Ca2Ti2MnO8 (C2/m) by PET-OMat-S+D3(BJ) (machine-learned potential) → G_VRH 52.83 GPa, polycrystalline Young's modulus (Hill) 139.5 GPa, largest normal-mode wavenumber at the simulation cell's Brillouin-zone center 669.1 1/cm, energy relative to the composition-weighted average of Ca2Mn3O8 and Ca2Ti3O8 in their C2/m forms -4.492 meV atom⁻¹, Poisson's ratio (Hill) 0.320, polycrystalline P-wave velocity 7.263 km s⁻¹
Ga3AlAs4 (P-42m), Ge substituting for Ga (site 2 of 2), under -1.2% of biaxial strain in the (001) plane, 1 in 12 by LDA → substitutional energy 1.44 eV
orthorhombic BrInO3Sn (Pmmm) by r2SCAN+D3(BJ) → calculated energy gap 0.00 eV
trigonal In2S3 (P-3m1), 2D sheet, 3 monolayers by PBE+D3(BJ) → mean distance to the closest neighbouring atom 2.581 Å, thickness excluding van der Waals radii 23.94 Å, average layer spacing d_avg 8.951 Å
orthorhombic AsBr2ClSb2 (Pmn21), 2D sheet, 1 layer thick by PBE+D3(BJ) (remark: doubtful: the cell's symmetry or starting geometry may have kept it from a lower structure) → conduction band minimum below the vacuum level 4.49 eV
monoclinic Al6GaN8Sc (C2/m), neutral missing Al atom (site 2 of 3), 48-atom supercell by PBEsol → maximum atom-resolved spin moment 0.143 μB
orthorhombic AsClFe (Pmn21), (010) surface plane, film thickness 17.2 Å by PBEsol (remark: doubtful) → mean distance to the closest neighbouring atom 2.226 Å, separation of the film's two opposite outermost atomic planes 16.19 Å, shortest interatomic distance d_min 2.150 Å
orthorhombic Hf2MgO5 (Cmcm), (001) surface plane, film thickness 5.2 Å by LDA → calculated energy gap 3.37 eV
MoWSSe3 (P3m1), As substituting for Se (site 3 of 3), 1 in 12 by PBE+D3(BJ) → calculated widest band gap in the vicinity of the Fermi level 0.475 eV, calculated E_LUMO − E_HOMO 0.000 eV
FeRu3, (0001) film, about 8 Å thick, with Pd for the outermost Fe by PBE (remark: doubtful) → WF 5.14 eV
monoclinic Hf3N6O2SZr3 (Cm) by PBEsol → calculated energy gap 1.18 eV
B2CS, 2D sheet by r2SCAN+rVV10 → conduction band minimum below the vacuum level 3.20 eV
rocksalt MgS by PW91 (remark: doubtful: it includes the strain energy of another functional's geometry) → formation energy -1.49 eV/atom; vs lab value: formation enthalpy -346 kJ/mol (298.15 K)
rhombohedral Bi2MnTe4 (R-3m), 2D sheet, 1 layer thick by PBE+D3(BJ) → cleavage energy Ecl 0.45 J m⁻²
rhombohedral Mg2O6SiSn (R3) by PBEsol (remark: doubtful) → harmonic mean of the directional hole effective masses 2.087 mₑ
monoclinic FeSe4Ta (Cm), 2D sheet, 1 layer thick by PBE+D3(BJ) → cleavage energy Ecl 0.51 J m⁻²